Computed values

Task: estimate the r²SCAN + one-dimensional multiphonon theory with HSE06 coupling result for a Taᵢ center in sapphire (Al₂O₃) (M_tot = 1 μ_B at q = +4, M_tot = 0 μ_B at q = +3) (remark: the same atoms are lower as another defect; an unsure charge correction; one vibration describes it poorly; other routes probably dominate; depends on where the coupling is taken; such values missed their lab check badly, and real capture can be far faster).
Answer: electron capture cross section by direct multiphonon emission at room temperature for the defect in charge state +4 8.2e-20 cm²

Q: What does r²SCAN + transition-state theory give for interstitial O in amorphous InGaZnO4 (mean over sites) (remark: a learned potential made the glass; not checked against measurements; it may sooner change its charge at some sites; a lower hop is often missed)?
A: The log10 k_hop for the excess oxide ion by its lowest-barrier hop, k in s⁻¹, q = -2, 100 °C is 1.3, the log10 k_hop for the excess oxide ion by its lowest-barrier hop, k in s⁻¹, q = -2, 250 °C is 4.7 and the log10 k_hop for the excess oxide ion by its lowest-barrier hop, k in s⁻¹, q = -2, 400 °C is 6.6.

Q: What does LAK on r²SCAN geometries give for an O atom (neighbours Ga at 1.80 Å (which has 4 O), In at 2.08 Å (5 O), In at 2.12 Å (6 O); 4.0 Å from the defect) at an O vacancy holding two H (charge 0; as two H on metals; the missing O was bonded to 1 In and 2 Ga; nearest metals In at 1.9 Å, Ga at 2.0 Å, Ga at 2.5 Å, Ga at 3.2 Å and Ga at 3.6 Å) in a-In–Ga–Zn–O with cation ratio In:Ga:Zn = 2:3:1 (remark: such values missed their lab check; a learned potential made the glass; includes a lasting rearrangement of the glass)?
A: The ¹⁷O C_Q is 4.16 MHz and the EFG asymmetry parameter η is 0.28.

Task: estimate the LAK on r²SCAN geometries result for an In atom (bonded to 5 O; 3.61 Å from the defect) at an O vacancy holding two H (charge 0; as two H on metals; the missing O was bonded to 2 Ga; nearest metals Ga at 1.7 Å, Ga at 1.9 Å, Ga at 2.6 Å, In at 3.4 Å and In at 3.5 Å) in amorphous oxide of In and Ga in the atomic ratio 1:2 (remark: such values missed their lab check, which had only other elements; a learned potential made the glass; includes a lasting rearrangement of the glass).
Answer: ¹¹⁵In quadrupole coupling C_Q (eQV_zz/h) -202 MHz

Task: estimate the LAK with a full core hole on r²SCAN geometries result for an O atom (neighbours Ga at 1.83 Å (which has 4 O), In at 2.06 Å (5 O), In at 2.11 Å (5 O); 2.66 Å from the defect) at an O vacancy (charge +2; the missing O was bonded to 2 In and 1 Ga; nearest metals In at 2.3 Å, Ga at 2.6 Å, In at 2.8 Å, Zn at 3.0 Å and In at 3.8 Å) in a-In–Ga–Zn–O with cation ratio In:Ga:Zn = 4:1:1 (1 eV smearing, energy calibration from the experimental ZnO peak position) (remark: such values missed their lab check; a learned potential made the glass).
Answer: O K-edge absorption onset at a cross section of 0.25 Mb 531.64 eV, O K-edge XAS intensity-weighted average energy (IWAE, 528–548 eV) 538.36 eV, O K-edge XANES peak energy (peak 1 of 3) 533.3 eV, O K-edge XAS peak position (peak 2 of 3) 537.1 eV and O K-edge photoabsorption peak location (no. 3 of 3) 539.1 eV

Q: What does DD-RSH-CAM give for Re on Al's site in InAlP2 [P-4m2]?
A: The ZPL (e⁻ capture at q = +1) is 1.60 eV, the Franck-Condon shift d_FC for capture of an electron by a center of charge +1 is 0.11 eV, the E_em (radiative e⁻ capture, initial charge +1) is 1.49 eV and the full width at half maximum of the emission band at room temperature for electron capture at charge +1 is 0.17 eV.

Q: What does DD-PBE0 on r²SCAN+rVV10 geometries give for a perovskite BaZrO₃ supercell of 8 formula units with 1 Zr replaced by Mg and another 2 by Ta (minimum-energy configuration among those examined, no residual stress, sp. gr. P4/mmm) (remark: not checked against measurements; its symmetry isn't settled)?
A: The calculated VBM–CBM gap is 4.76 eV.

Task: estimate the HSE06 ΔSCF on r²SCAN+rVV10 geometries result for a surface Ge atom (bonded to Cl and 2 Ge, and to O of the adsorbate; 1.7 Å below the adsorbate-free surface's top heavy atom) beside reacted RuO4 (inserted into a surface bond) on Cl-covered Ge(100)-p(2×1) with all dimers doubly occupied (one Cl per dimer Ge) (adsorption density 0.78 nm⁻²) (remark: its lab check passed, but had no case like this; a 3p hole stands in for the 3d one; other products may be lower).
Answer: Ge 3d5/2 binding energy (referenced to the vacuum level of the adsorbate-free surface, calibrated to one measured line) 36.55 eV and Ge 3d5/2 core-level shift with respect to the substrate line 1.19 eV

Q: What does r²SCAN molecular dynamics give for the recoil ejection of O from the surface of fluorinated (1̄11) facet of m-HfO₂ carrying 18.3 F per nm² (single recoil event of 18.95 eV, O knocked outward at 0° to the surface normal, starting 2.94 Å below the highest atom, 4 O-Hf bonds to the substrate, 1.31 nm² supercell at 0 K)?
A: The local magnetic moment in the atomic spheres of the O at 48.35 fs is 1.35 μ_B, the local magnetic moment in the atomic spheres of the O at 66.13 fs is 1.45 μ_B, the local magnetic moment in the atomic spheres of the O at 89.08 fs is 1.57 μ_B, the local magnetic moment in the atomic spheres of the O at 115.1 fs is 1.57 μ_B and the local magnetic moment in the atomic spheres of the O at 142.24 fs is 1.57 μ_B.

Q: What does r²SCAN give for a Re_C center in Si₂CN₄ [Aea2]?
A: The net atomic charge of Re from Bader analysis, defect charge state -3 is 1.76 e.

Task: estimate the transition-state theory with Eckart tunneling on r²SCAN-D4//ωB97X-D3(BJ) result for the protolytic elimination of CH₄ from Pt(CH₃O)(CH₃)(CO)₂ + CH₃OH to form Pt(CH₃O)₂(CO)₂ in the gas phase (remark: the same calculation in ωB97M-V missed its lab check on rates).
Answer: log₁₀ of the rate coefficient in cm³ molecule⁻¹ s⁻¹ at 100 °C in the high-pressure limit -36.0, log₁₀ of the rate coefficient in cm³ molecule⁻¹ s⁻¹ at 200 °C in the high-pressure limit -31.6, log₁₀ of the rate coefficient in cm³ molecule⁻¹ s⁻¹ at 300 °C in the high-pressure limit -28.7 and log₁₀ of the rate coefficient in cm³ molecule⁻¹ s⁻¹ at 400 °C in the high-pressure limit -26.5

Q: What does B3LYP-D4/C-PCM give for the first transition state in the aqueous cleavage of the Si-H bond of Si(GeH3)3-H (a cluster model of SiGe) by OH⁻ with N(CH3)4⁺ (3 further explicit waters, etchant at 1 mol/L, its parts already together, associative path; at this point: Si-O forms)?
A: The Si–H distance to the leaving group is 1.481 Å, the imaginary frequency (absolute value) is 113 cm-1, the r(Si–O, forming) is 2.433 Å and the angle between the incoming and leaving groups at the reaction center is 75 °.

Q: What does HSE06 on r²SCAN geometries give for an O atom (bonded to 2 Ga and 2 Zn; 3.60 Å from the defect) at an O vacancy holding one H (charge +1; as H on metal; the missing O was bonded to 1 In and 2 Zn; nearest metals Zn at 1.9 Å, Zn at 1.9 Å, In at 2.8 Å, Ga at 3.2 Å and Ga at 3.4 Å) in a-In–Ga–Zn–O with cation ratio In:Ga:Zn = 1:1:2 (remark: such values missed their lab check; a learned potential made the glass)?
A: The ¹⁷O C_Q is -1.43 MHz.

Q: What does HSE06 (partly with r²SCAN force constants) + T-matrix and Boltzmann transport give for a B_O center in MgO (charge q = 0, 2S = 3, n_def = 1×10²⁰ cm⁻³) (remark: the same calculation in r2SCAN missed its lab check; leaves out scattering by the defect's spin or reorientation)?
A: The lattice thermal conductivity reduction at room temperature is 14 % and the extra thermal resistivity at room temperature is 3.1 m K/kW.

Q: What does HSE06 on r²SCAN geometries give for an In atom (bonded to 6 O at 2.06 to 2.39 Å) in amorphous In-Ga oxide (In:Ga = 2:1) (defect-free, quenched sample 7) (remark: such values missed their lab check, which had only other elements; a learned potential made the glass; the sign means little, as η is near 1)?
A: The ¹¹⁵In quadrupole coupling C_Q (eQV_zz/h) is 276 MHz.

Q: What does rev-vdW-DF2 give for atomic H adsorbed on Si-terminated PtSi(011) (axes b < a < c) precovered with 4.4 PF3 per nm² (1.58 nm² cell) (remark: the surface itself rearranges; the layer rearranges into a lower form than its reference; the layer has a lower arrangement that the search missed; the search may have missed a lower arrangement of the layer)?
A: The net Bader charge of the adsorbate is -0.62 e, the adsorption-induced work function shift Δφ is 0.00 eV and the maximum harmonic vibrational wavenumber of the adsorbate is 2076 cm-1.

Task: estimate the ωB97M-V/C-PCM//B3LYP-D4 result for water-induced Ti–N bond breaking at an oxidized titanium nitride surface under aqueous conditions (cluster model: TiF₃-NH₂) (hydrolytic cleavage in neat water with 3 additional explicit waters) (remark: this method missed its lab check; the change with temperature is unreliable; the metal has fewer neighbors than in many solids, so may react far more easily than its film; the metal may hold too few waters; ωB97M-V's barriers on metals are below measured ones).
Answer: log10 of the Eyring rate constant per bond (s⁻¹) in pure water at 80 °C 5.5 and log10 of the Eyring rate constant per bond (s⁻¹) in pure water at 160 °C 6.8

Task: estimate the r²SCAN on r²SCAN+rVV10 geometries result for a Cl atom (in Cl3Ti; bonded to Ti) of the adsorbed product of the step O-H* + TiCl4 → O-TiCl3* + HCl on hydroxylated (0001) surface of hexagonal La₂O₃ with 10.0 OH groups per nm² (adsorption density 0.83 nm⁻²) (remark: one of several forms of this termination; the surface is metastable, as it has a lower form; the product may have lower forms).
Answer: Bader atomic charge q(Cl) in the electronic ground state -0.69 e

Q: What does r²SCAN+rVV10 give for an In_Mg center in ordered Mg₀.₇₅Cd₀.₂₅Te [P4̄3m] (alloy with an ordered atomic arrangement) (remark: this charge state isn't settled)?
A: The distance between In and its nearest neighbor Te in the 0 charge state is 2.97 Å and the off-center displacement of In (charge state 0) is 0.01 Å.

Task: estimate the transition-state theory on HSE06-D3(BJ)//r²SCAN+rVV10 result for the reaction Si3H8(g) → Si3H7* + H* (dissociative adsorption) at neighbouring atoms of two dimers in one row (bare Si and bare Si) on 2×1-reconstructed Si(001), otherwise H-terminated (2.36 nm² simulation cell) (remark: r2SCAN+rVV10 missed its lab check on barriers).
Answer: log k (base 10, s⁻¹) referenced to the adsorbed state, T = 1000 °C 11.7

Q: What does r²SCAN+rVV10 give for the ligand transfer F* + SiCl3(CH3) → Cl* + SiFCl2(CH3), which hands Cl to a top Ga atom (originally bonded to 5 F) on five-coordinate site of GaF₃(011̄2) (in-plane supercell area: 2.01 nm2) (remark: the ligand ends on another atom)?
A: The d(Cl-Ga) in the product for the intended bond is 3.87 Å.

Task: estimate the r²SCAN+rVV10 result for the polar Pca2₁ phase of ZrO₂ with 6.25 cat.% K and compensating vacancies on 4.69% of O sites (stress-free, Zr₃₀K₂O₆₁ SQS supercell, one configuration) (remark: a more distorted form of the stress-free polar phase is lower).
Answer: average bond length of K 2.605 Å

Q: What does optB88-vdW//rev-vdW-DF2 give for the reaction CH3OH* → CH3* + OH* on Rh(111) precovered with 2.5 Me-amd per nm² (1.57 nm² cell, Me-amd: N,N'-dimethylacetamidinate) (remark: the same calculation in rev-vdW-DF2 missed its lab check on clean surfaces' barriers; the barrier may be too high, as the path starts above the reactants' lowest state)?
A: The activation energy from the adsorbed reactant is 1.93 eV, the reverse barrier height, E_b,rev, from products at infinite separation on the surface is 1.91 eV and the saddle-point energy with respect to the gaseous reactant is 1.08 eV.

Task: estimate the r²SCAN result for Si on Zr's site next to Sr on Zr's site in monoclinic ZrO2 [P21/c] (charge -2) (remark: such values missed their lab check).
Answer: initial-state O 1s BE shift vs. pristine bulk (one atom, 3.1 Å from defect center) -0.87 eV, initial-state O 1s BE shift vs. pristine bulk (one atom, 3.2 Å from defect center) -0.71 eV, initial-state O 1s BE shift vs. pristine bulk (one atom, 3.4 Å from defect center) -0.74 eV, initial-state O 1s BE shift vs. pristine bulk (one atom, 3.5 Å from defect center) 0.30 eV, initial-state O 1s BE shift vs. pristine bulk (one atom, 4.0 Å from defect center) -0.62 eV and initial-state O 1s BE shift vs. pristine bulk (one atom, 4.1 Å from defect center) -0.81 eV

Task: estimate the r²SCAN result for an O_As center in AlAs (charge -1, Cs symmetry, local vibrational mode: the 6th highest of 8, in a phonon gap) (remark: its lab check passed, but had no case like this).
Answer: isotopic shift in harmonic frequency when the defect's ¹⁶O is replaced by ¹⁸O -6.8 cm-1

Task: estimate the HSE06+rVV10 on r²SCAN+rVV10 geometries result for one In atom on free-standing pristine monolayer h-BN, at 6% biaxial tension (remark: not checked against measurements).
Answer: through-plane migration barrier across the sheet from the landing site 6.37 eV

Q: What does r²SCAN give for a Ga atom (bonded to 4 O; 3.47 Å from the defect) at an O vacancy (charge 0; the missing O was bonded to 1 In and 2 Ga; nearest metals In at 1.3 Å, Ga at 1.6 Å, In at 3.5 Å, Ga at 3.5 Å and Ga at 3.5 Å) in amorphous In-Ga oxide (In:Ga = 1:1) (remark: not checked against measurements; a learned potential made the glass; includes a lasting rearrangement of the glass; with the core hole its sign may differ)?
A: The Ga 1s binding energy shift in the initial-state approximation, relative to the Ga mean in the pristine film is 0.14 eV and the ΔE_B(Ga 1s, initial state) with respect to the same site in the defect-free cell is 0.06 eV.

Q: What does r²SCAN+rVV10 give for the reaction Cd* + 2 F* + 2 HCOOH(g) → Cd vacancy + Cd(HCOO)2(g) + 2 HF(g) at a top Cd atom (originally bonded to 7 F) on CdF₂(111) surface (in-plane supercell area: 1.50 nm2) (remark: this method missed its lab check on which materials etch)?
A: The overall reaction energy per removed atom is 3.92 eV.

Q: What does r²SCAN give for the Li_Al–Li_Al center in AlN (energetically preferred configuration in each charge state) (remark: the pair may not be bound; not checked against measurements)?
A: The relaxation volume in charge state -2 with the Fermi level at the valence band maximum is 7.2 Å^3, the Ω_rel for q = -2 with E_F at the conduction-band minimum is -6.3 Å^3, the formation energy shift per percent of tensile biaxial (001) strain, q = -2, at E_F = E_V is -400 meV/%, the strain sensitivity of the defect formation energy under [100] uniaxial tensile stress, signed minimum over orientations (q = -2, Fermi level at VBM) is -166 meV/% and the max. dE_f/dε over orientations (uniaxial stress ∥ [100], tensile ε > 0, q = -2, E_F = E_VBM) is -132 meV/%.

Task: estimate the HSE06-D3(BJ)//r²SCAN+rVV10 result for the reaction O-H* + In(acac)3 → O-In(acac)2* + Hacac (first ligand exchange) on hydroxylated wurtzite ZnO(0001) (5.6 bridging OH nm⁻²) (1.08 nm² simulation cell) (remark: not checked against measurements; a bond of the adsorbed molecule has already changed; the polar slab has an unscreened field).
Answer: adsorption energy of the reactant before it reacts (negative values mean binding) -2.96 eV

Task: estimate the r²SCAN+rVV10 result for the reaction 1/2 O2(g) → O(surface) on initially bare Si₀.₅Ge₀.₅(100)-p(2×2) with buckled dimers after adsorption of 13.1 O per nm² (in-plane supercell area: 1.23 nm2) (remark: this method missed its lab check on metals; a rebuilt layer, which a real surface needn't reach; one random arrangement of the alloy).
Answer: average reaction energy from zero to this coverage -4.20 eV and coverage-averaged reaction energy, 9.8 nm⁻² → this coverage -4.21 eV

Task: estimate the optB88-vdW//rev-vdW-DF2 result for NH₂* + O* → NH* + OH* on the Si-terminated HfSi(210) surface (b < c < a) (remark: the same calculation in rev-vdW-DF2 missed its lab check).
Answer: barrier height from the separately adsorbed reactants 1.37 eV